Simulation summary

According to GGA-PBEsol, Ga migration by the interstitial mechanism in monoclinic ZrO2 [P21/c] (path: the lowest for long-range travel along one line, charge +1) (remark: a rival form or path lies close; not checked against measurements) has a migration volume (positive if pressure raises the barrier) of 9.9 Å³, a slope of the migration barrier with tensile biaxial strain in the (001) plane of 11 meV/% and a slope of the migration barrier with tensile strain under uniaxial stress along [100] of 47 meV/%. According to RPBE, diffusion of ruthenium-site silver via ruthenium vacancies in hcp Ru (path: the lowest for long-range travel) (remark: a rival form or path lies close; the same calculation in PBEsol missed its lab check) has a migration volume (positive if pressure raises the barrier) of 2.8 Å³, a slope of the migration barrier with tensile biaxial strain in the (001) plane of -97 meV/%, a slope of the migration barrier with tensile strain under uniaxial stress along [100] (minimum over orientations) of -66 meV/% and a slope of the migration barrier with tensile strain under uniaxial stress along [100] (maximum over orientations) of 6 meV/%. At the GGA-PBEsol level, oxygen interstitial migration in zinc blende InP (path: the lowest for long-range travel, charge 0) (remark: the same calculation in r2SCAN missed its lab check) shows a migration volume (positive if pressure raises the barrier) of -3.2 Å³, a slope of the migration barrier with tensile biaxial strain in the (001) plane (minimum over orientations) of -10 meV/%, a slope of the migration barrier with tensile biaxial strain in the (001) plane (maximum over orientations) of 56 meV/%, a slope of the migration barrier with tensile strain under uniaxial stress along [110] (minimum over orientations) of -5 meV/% and a slope of the migration barrier with tensile strain under uniaxial stress along [110] (maximum over orientations) of 30 meV/%. At the r²SCAN level, diffusion of silicon-site bismuth via silicon vacancies in 4H-SiC (path: the lowest for long-range travel within one plane, charge +1) (remark: a rival form or path lies close; not checked against measurements) shows a migration volume (positive if pressure raises the barrier) of 11.6 Å³. According to r²SCAN, B migration by the interstitial mechanism in Ag [Fm-3m] (path: the lowest for long-range travel) (remark: the same calculation in PBEsol missed its lab check) has a migration volume (positive if pressure raises the barrier) of 3.6 Å³, a slope of the migration barrier with tensile biaxial strain in the (111) plane (minimum over orientations) of -117 meV/%, a slope of the migration barrier with tensile biaxial strain in the (111) plane (maximum over orientations) of 66 meV/%, a slope of the migration barrier with tensile strain under uniaxial stress along [100] (minimum over orientations) of -29 meV/% and a slope of the migration barrier with tensile strain under uniaxial stress along [100] (maximum over orientations) of 48 meV/%. At the r²SCAN level, diffusion of iridium-site niobium via iridium vacancies in fcc Ir (path: the lowest for long-range travel) (remark: a rival form or path lies close; the same calculation in PBEsol missed its lab check) shows a migration volume (positive if pressure raises the barrier) of 3.5 Å³, a slope of the migration barrier with tensile biaxial strain in the (111) plane (minimum over orientations) of -176 meV/%, a slope of the migration barrier with tensile biaxial strain in the (111) plane (maximum over orientations) of -68 meV/%, a slope of the migration barrier with tensile strain under uniaxial stress along [100] (minimum over orientations) of -204 meV/% and a slope of the migration barrier with tensile strain under uniaxial stress along [100] (maximum over orientations) of 76 meV/%. According to GGA-PBEsol, nitrogen interstitial migration in face-centered cubic Pt (path: the lowest for long-range travel) (remark: this method missed its lab check) has a migration volume (positive if pressure raises the barrier) of 1.5 Å³, a slope of the migration barrier with tensile biaxial strain in the (111) plane (minimum over orientations) of -129 meV/%, a slope of the migration barrier with tensile biaxial strain in the (111) plane (maximum over orientations) of 18 meV/%, a slope of the migration barrier with tensile strain under uniaxial stress along [100] (minimum over orientations) of -48 meV/% and a slope of the migration barrier with tensile strain under uniaxial stress along [100] (maximum over orientations) of 81 meV/%. According to HSE, Ga migration by the interstitial mechanism in MgO [Fm-3m] (path: the lowest for long-range travel, charge +1) (remark: a rival form or path lies close; not checked against measurements) has a migration volume (positive if pressure raises the barrier) of 3.0 Å³, a slope of the migration barrier with tensile biaxial strain in the (001) plane (minimum over orientations) of -217 meV/%, a slope of the migration barrier with tensile biaxial strain in the (001) plane (maximum over orientations) of 44 meV/%, a slope of the migration barrier with tensile strain under uniaxial stress along [110] (minimum over orientations) of -158 meV/% and a slope of the migration barrier with tensile strain under uniaxial stress along [110] (maximum over orientations) of 21 meV/%. At the RPBE level, Ge migration by the vacancy mechanism in C54 TiSi2 [Fddd] (path: the lowest for long-range travel along one line, on Ti's site, paired with a vacancy of Ti) (remark: a rival form or path lies close; not checked against measurements) shows a migration volume (positive if pressure raises the barrier) of 13.4 Å³, a slope of the migration barrier with tensile biaxial strain in the (001) plane of -169 meV/% and a slope of the migration barrier with tensile strain under uniaxial stress along [100] of -46 meV/%. At the r²SCAN level, zinc interstitial migration in ZrHfO<sub>4</sub> [Pc] (an ordered alloy, path: the lowest for long-range travel along one line, charge 0) (remark: a rival form or path lies close; not checked against measurements) shows a migration volume (positive if pressure raises the barrier) of 4.3 Å³, a slope of the migration barrier with tensile biaxial strain in the (001) plane of -151 meV/% and a slope of the migration barrier with tensile strain under uniaxial stress along [100] of -112 meV/%. At the GGA-PBEsol level, diffusion of titanium-site copper via titanium vacancies in rock salt TiN [Fm-3m] (path: the lowest for long-range travel) (remark: a rival form or path lies close; not checked against measurements) shows a migration volume (positive if pressure raises the barrier) of 6.5 Å³, a slope of the migration barrier with tensile biaxial strain in the (001) plane (minimum over orientations) of -197 meV/%, a slope of the migration barrier with tensile biaxial strain in the (001) plane (maximum over orientations) of -193 meV/%, a slope of the migration barrier with tensile strain under uniaxial stress along [100] (minimum over orientations) of -84 meV/% and a slope of the migration barrier with tensile strain under uniaxial stress along [100] (maximum over orientations) of -80 meV/%. At the RPBE level, diffusion of aluminum-site copper via aluminum vacancies in fcc Al (path: the lowest for long-range travel) (remark: a rival form or path lies close; the same calculation in PBEsol missed its lab check) shows a migration volume (positive if pressure raises the barrier) of 4.4 Å³, a slope of the migration barrier with tensile biaxial strain in the (111) plane (minimum over orientations) of -36 meV/%, a slope of the migration barrier with tensile biaxial strain in the (111) plane (maximum over orientations) of -9 meV/%, a slope of the migration barrier with tensile strain under uniaxial stress along [100] (minimum over orientations) of -29 meV/% and a slope of the migration barrier with tensile strain under uniaxial stress along [100] (maximum over orientations) of 5 meV/%. At the HSE level, chlorine interstitial migration in bromellite (BeO) (path: the lowest for long-range travel, charge -1) (remark: a rival form or path lies close; not checked against measurements) shows a migration volume (positive if pressure raises the barrier) of 1.0 Å³, a slope of the migration barrier with tensile biaxial strain in the (001) plane of -125 meV/%, a slope of the migration barrier with tensile strain under uniaxial stress along [100] (minimum over orientations) of -136 meV/% and a slope of the migration barrier with tensile strain under uniaxial stress along [100] (maximum over orientations) of 58 meV/%. According to RPBE, F migration by the interstitial mechanism in W [Im-3m] (path: the lowest for long-range travel) (remark: the same calculation in PBEsol missed its lab check) has a migration volume (positive if pressure raises the barrier) of 0.3 Å³, a slope of the migration barrier with tensile biaxial strain in the (110) plane (minimum over orientations) of -125 meV/%, a slope of the migration barrier with tensile biaxial strain in the (110) plane (maximum over orientations) of 29 meV/%, a slope of the migration barrier with tensile strain under uniaxial stress along [100] (minimum over orientations) of -62 meV/% and a slope of the migration barrier with tensile strain under uniaxial stress along [100] (maximum over orientations) of 27 meV/%. According to RPBE, diffusion of rhodium-site gallium via rhodium vacancies in face-centered cubic Rh (path: the lowest for long-range travel) (remark: the same calculation in PBEsol missed its lab check) has a migration volume (positive if pressure raises the barrier) of 2.4 Å³, a slope of the migration barrier with tensile biaxial strain in the (111) plane (minimum over orientations) of -71 meV/%, a slope of the migration barrier with tensile biaxial strain in the (111) plane (maximum over orientations) of -34 meV/%, a slope of the migration barrier with tensile strain under uniaxial stress along [100] (minimum over orientations) of -97 meV/% and a slope of the migration barrier with tensile strain under uniaxial stress along [100] (maximum over orientations) of 27 meV/%. According to GGA-PBEsol, copper interstitial migration in beta-Ga<sub>2</sub>O<sub>3</sub> (path: the lowest for long-range travel along one line, charge +2) (remark: a rival form or path lies close; not checked against measurements) has a migration volume (positive if pressure raises the barrier) of -1.2 Å³. At the r²SCAN level, N migration by the interstitial mechanism in wurtzite ZnO [P63mc] (path: the lowest for long-range travel, charge +1) (remark: a rival form or path lies close; not checked against measurements) shows a migration volume (positive if pressure raises the barrier) of -3.6 Å³. At the HSE level, diffusion of gallium-site zinc via gallium vacancies in alpha-GaN (path: the lowest for long-range travel within one plane, charge -4) (remark: the pair may not be bound; a rival form or path lies close; not checked against measurements) shows a migration volume (positive if pressure raises the barrier) of -2.6 Å³, a slope of the migration barrier with tensile biaxial strain in the (001) plane of 66 meV/%, a slope of the migration barrier with tensile strain under uniaxial stress along [100] (minimum over orientations) of -46 meV/% and a slope of the migration barrier with tensile strain under uniaxial stress along [100] (maximum over orientations) of 127 meV/%. According to r²SCAN, Mn migration by the vacancy mechanism in Nb [Im-3m] (path: the lowest for long-range travel, on Nb's site, paired with a vacancy of Nb) (remark: an unconfirmed saddle; the same calculation in PBEsol missed its lab check) has a migration volume (positive if pressure raises the barrier) of 3.0 Å³, a slope of the migration barrier with tensile biaxial strain in the (110) plane (minimum over orientations) of -97 meV/%, a slope of the migration barrier with tensile biaxial strain in the (110) plane (maximum over orientations) of 67 meV/% and a slope of the migration barrier with tensile strain under uniaxial stress along [100] of -10 meV/%. According to DD-r2SCAN, Y migration by the vacancy mechanism in zinc-blende GaAs [F-43m] (path: the lowest for long-range travel, on Ga's site, paired with a vacancy of Ga, charge -3) (remark: the same calculation in r2SCAN missed its lab check) has a migration volume (positive if pressure raises the barrier) of 1.0 Å³, a slope of the migration barrier with tensile biaxial strain in the (001) plane (minimum over orientations) of -53 meV/%, a slope of the migration barrier with tensile biaxial strain in the (001) plane (maximum over orientations) of 70 meV/%, a slope of the migration barrier with tensile strain under uniaxial stress along [110] (minimum over orientations) of -39 meV/% and a slope of the migration barrier with tensile strain under uniaxial stress along [110] (maximum over orientations) of 82 meV/%. At the HSE level, bromine interstitial migration in C [Fd-3m] (path: the lowest for long-range travel, charge -1) (remark: depends on the cell's size; the same calculation in r2SCAN missed its lab check) shows a migration volume (positive if pressure raises the barrier) of -1.7 Å³, a slope of the migration barrier with tensile biaxial strain in the (001) plane (minimum over orientations) of -74 meV/%, a slope of the migration barrier with tensile biaxial strain in the (001) plane (maximum over orientations) of 407 meV/%, a slope of the migration barrier with tensile strain under uniaxial stress along [110] (minimum over orientations) of -77 meV/% and a slope of the migration barrier with tensile strain under uniaxial stress along [110] (maximum over orientations) of 433 meV/%. At the HSE level, diffusion of silicon-site tellurium via silicon vacancies in Si-I (path: the lowest for long-range travel, charge 0) (remark: a change of spin could lower the barrier; the same calculation in r2SCAN missed its lab check) shows a migration volume (positive if pressure raises the barrier) of -9.6 Å³, a slope of the migration barrier with tensile biaxial strain in the (001) plane (minimum over orientations) of 58 meV/%, a slope of the migration barrier with tensile biaxial strain in the (001) plane (maximum over orientations) of 86 meV/%, a slope of the migration barrier with tensile strain under uniaxial stress along [110] (minimum over orientations) of -22 meV/% and a slope of the migration barrier with tensile strain under uniaxial stress along [110] (maximum over orientations) of 94 meV/%. At the HSE level, sulfur interstitial migration in α-quartz SiO<sub>2</sub> (path: the lowest for long-range travel along one line, charge -2) (remark: a rival form or path lies close; not checked against measurements) shows a migration volume (positive if pressure raises the barrier) of 7.4 Å³, a slope of the migration barrier with tensile biaxial strain in the (001) plane of -16 meV/%, a slope of the migration barrier with tensile strain under uniaxial stress along [100] (minimum over orientations) of -27 meV/% and a slope of the migration barrier with tensile strain under uniaxial stress along [100] (maximum over orientations) of 22 meV/%. At the r²SCAN level, Sn migration by the vacancy mechanism in hexagonal La2O3 [P-3m1] (path: the lowest for long-range travel within one plane, on La's site, paired with a vacancy of La, charge -2) (remark: a rival form or path lies close; depends on the cell's size; not checked against measurements) shows a migration volume (positive if pressure raises the barrier) of 15.0 Å³, a slope of the migration barrier with tensile biaxial strain in the (001) plane of -64 meV/%, a slope of the migration barrier with tensile strain under uniaxial stress along [100] (minimum over orientations) of -71 meV/% and a slope of the migration barrier with tensile strain under uniaxial stress along [100] (maximum over orientations) of 101 meV/%. According to RPBE, Co migration by the vacancy mechanism in hcp Co [P63/mmc] (path: a nearest-neighbour hop in the basal plane) (remark: this method missed its lab check) has a migration volume (positive if pressure raises the barrier) of 1.6 Å³, a slope of the migration barrier with tensile biaxial strain in the (001) plane of -29 meV/%, a slope of the migration barrier with tensile strain under uniaxial stress along [100] (minimum over orientations) of -34 meV/% and a slope of the migration barrier with tensile strain under uniaxial stress along [100] (maximum over orientations) of 44 meV/%. At the GGA-PBEsol level, lithium interstitial migration in bixbyite Sc<sub>2</sub>O<sub>3</sub> (path: the lowest for long-range travel, charge +1) (remark: a rival form or path lies close; not checked against measurements) shows a migration volume (positive if pressure raises the barrier) of 0.2 Å³, a slope of the migration barrier with tensile biaxial strain in the (001) plane (minimum over orientations) of -9 meV/%, a slope of the migration barrier with tensile biaxial strain in the (001) plane (maximum over orientations) of 5 meV/%, a slope of the migration barrier with tensile strain under uniaxial stress along [110] (minimum over orientations) of -36 meV/% and a slope of the migration barrier with tensile strain under uniaxial stress along [110] (maximum over orientations) of 39 meV/%. According to HSE, iron interstitial migration in ZnGaInO<sub>4</sub> [P2/m] (with its cations ordered, path: the lowest for long-range travel along one line, charge +2) (remark: a rival form or path lies close; not checked against measurements) has a migration volume (positive if pressure raises the barrier) of -2.4 Å³. According to RPBE, Si migration by the vacancy mechanism in α-Ti [P63/mmc] (path: the lowest for long-range travel within one plane, on Ti's site, paired with a vacancy of Ti) (remark: a rival form or path lies close; the same calculation in PBEsol missed its lab check) has a migration volume (positive if pressure raises the barrier) of 3.7 Å³, a slope of the migration barrier with tensile biaxial strain in the (001) plane of -79 meV/%, a slope of the migration barrier with tensile strain under uniaxial stress along [100] (minimum over orientations) of -55 meV/% and a slope of the migration barrier with tensile strain under uniaxial stress along [100] (maximum over orientations) of 38 meV/%. According to r²SCAN, zinc interstitial migration in cubic BN (path: the lowest for long-range travel, charge +2) (remark: a rival form or path lies close; not checked against measurements) has a migration volume (positive if pressure raises the barrier) of 1.5 Å³, a slope of the migration barrier with tensile biaxial strain in the (001) plane (minimum over orientations) of -85 meV/%, a slope of the migration barrier with tensile biaxial strain in the (001) plane (maximum over orientations) of -47 meV/%, a slope of the migration barrier with tensile strain under uniaxial stress along [110] (minimum over orientations) of -170 meV/% and a slope of the migration barrier with tensile strain under uniaxial stress along [110] (maximum over orientations) of 85 meV/%. At the r²SCAN level, boron interstitial migration in diamond-cubic Ge [Fd-3m] (path: the lowest for long-range travel, charge +1) (remark: a rival form or path lies close; this method missed its lab check) shows a migration volume (positive if pressure raises the barrier) of -1.7 Å³, a slope of the migration barrier with tensile biaxial strain in the (001) plane of 10 meV/%, a slope of the migration barrier with tensile strain under uniaxial stress along [110] (minimum over orientations) of -8 meV/% and a slope of the migration barrier with tensile strain under uniaxial stress along [110] (maximum over orientations) of 18 meV/%. At the HSE level, Cl migration by the vacancy mechanism in bixbyite In2O3 [Ia-3] (path: the lowest for long-range travel, on O's site, paired with a vacancy of O, charge +3) (remark: a rival form or path lies close; not checked against measurements) shows a migration volume (positive if pressure raises the barrier) of 6.5 Å³, a slope of the migration barrier with tensile biaxial strain in the (001) plane (minimum over orientations) of -116 meV/%, a slope of the migration barrier with tensile biaxial strain in the (001) plane (maximum over orientations) of -40 meV/%, a slope of the migration barrier with tensile strain under uniaxial stress along [110] (minimum over orientations) of -120 meV/% and a slope of the migration barrier with tensile strain under uniaxial stress along [110] (maximum over orientations) of 82 meV/%. According to r²SCAN, diffusion of tantalum-site molybdenum via tantalum vacancies in α-Ta (path: the lowest for long-range travel) (remark: the same calculation in PBEsol missed its lab check) has a migration volume (positive if pressure raises the barrier) of 0.9 Å³, a slope of the migration barrier with tensile biaxial strain in the (110) plane (minimum over orientations) of -18 meV/%, a slope of the migration barrier with tensile biaxial strain in the (110) plane (maximum over orientations) of -4 meV/% and a slope of the migration barrier with tensile strain under uniaxial stress along [100] of -3 meV/%.